First-principles data

Q: What does CCSD(T)//ωB97X-D3(BJ) give for the gas-phase DEA reaction CH2ClI + e⁻ → CHClI + H⁻ (remark: not checked against measurements)?
A: The thermochemical reaction threshold ΔE(0 K) is 3.35 eV.

Task: estimate the rev-vdW-DF2//r2SCAN+rVV10 result for CoCp(CO)2 adsorbed on Si0.5Ge0.5(100)-(2×1), with one H on each dimer atom (molecularly adsorbed at 0.82 per nm²) (remark: not checked against measurements; one random arrangement of the alloy).
Answer: E_ads (negative for stable adsorption) -0.39 eV

Task: estimate the rev-vdW-DF2//r2SCAN+rVV10 result for HfCp2Cl2 adsorbed on amorphous Al2O3 with 7.2 OH per nm² (coverage 0.90 per nm², intact) (remark: not checked against measurements; one small patch, and a learned potential made the glass; the surface is metastable, as it has a lower form).
Answer: E_ads (negative for stable adsorption) -1.20 eV

Task: estimate the r2SCAN+rVV10 result for antipolar o-ZrO2 (Pbca) with 6.25% Be cation substitution compensated by 3.12% vacancies on the O sublattice (no applied stress, one SQS realization with cell contents Zr30Be2O62).
Answer: effective coordination number of beryllium 3.0, mean Be bond length 1.569 angstrom, effective coordination number of zirconium 6.6, mean Zr bond length 2.140 angstrom, effective coordination number of oxygen 3.1 and mean O bond length 2.084 angstrom

Task: estimate the RPBE on r2SCAN geometries result for Na on Co's site in CoSi2 [Fm-3m] (remark: not checked against measurements).
Answer: dissolution energy of Na with elemental bulk Na and Co as reference states 4.84 eV

Task: estimate the PBEsol + Landauer transport result for O at the asymmetric 82° grain boundary (-1 3 -2)/(-1 0 1) in C54 TiSi2 (lowest arrangement found, 4.97 solute atoms per nm², with a the shortest axis and c the longest) (remark: the same calculation in r2SCAN missed its lab check on pure metals' clean boundaries; the solute changed the boundary's structure; a lower structure may exist).
Answer: increase in resistance-area product over the clean boundary 0.4 fΩ m², area-specific resistance 2.41 fΩ m², mean probability of electron backscattering into the (-1 3 -2) grain for incidence from that grain 60.0 %, mean probability of electron backscattering into the (-1 0 1) grain for incidence from that grain 61.0 % and G/A (Landauer) 0.2515 ×10¹⁵ S/m²

Q: What does LAK + Landauer transport give for the hcp Ru(0001) / 4 atomic planes of fcc Ir(111) / hcp Ru(0001) junction (bottom → top, ε_max = 0.4%, close-packed rows ∥) (remark: the same calculation in r2SCAN missed its lab check on sharp joins of pure metals; an idealized interface)?
A: The area-specific resistance is 0.315 fΩ m², the R̄ is 34.4 % and the G/A (Landauer) is 1.091 ×10¹⁵ S/m².

Task: estimate the PBEsol on HSE06 geometries result for the (V_In + H_i) complex in monoclinic InGaZnO4 (IGZO) [P2/m, #10] (Ga and Zn ordered in rows, charge -1, spin 1/2, on the In site with 6 O at a mean 2.19 Å, about Cs symmetry, nucleus: Ga with 5 O at 1.87 to 2.20 Å, 4.63 Å from the atom with the most spin, mean of 2 alike).
Answer: e²qQ/h for ⁶⁹Ga -8.82 MHz and Voronoi spin population of the atom 0.000 electrons

Task: estimate the rev-vdW-DF2//r2SCAN+rVV10 result for the reaction pyrrole → NC4H4* + H* (by N-H scission) on bare Mo(110) (1.12 nm² cell) (remark: not checked against measurements).
Answer: ΔE_rxn (separated reactants → adsorbed products, surface annealed) -2.65 eV

Q: What does DD-PBE0 on HSE06 geometries give for a Fe_Zn center in B4 zinc oxide (S = 5/2 center, net charge +1, symmetry ~C3v)?
A: The total spin population on the Fe atoms is 4.20 electrons, the total spin population on the O atoms is 0.74 electrons and the total spin population on the Zn atoms is 0.06 electrons.

Task: estimate the r2SCAN+rVV10 result for the reaction Ta(NMe2)5 → C10H29N5Ta* + H* (by C-H scission; Ta(NMe2)5 = pentakis(dimethylamido)tantalum) on Cu (111), bare (0.88 nm² supercell) (remark: this method missed its lab check on barriers; crowded by its periodic images).
Answer: ΔE‡ (from the adsorbed state) 0.67 eV and transition-state energy relative to the separated reactants -0.65 eV

Q: What does ωB97X-D3(BJ) give for gaseous SO2Br⁺ (singlet, rearranged, cation of: bromodioxosulfur)?
A: The minimum internuclear distance r_min(S–O) is 1.407 angstrom and the distance between S and Br is 2.986 angstrom.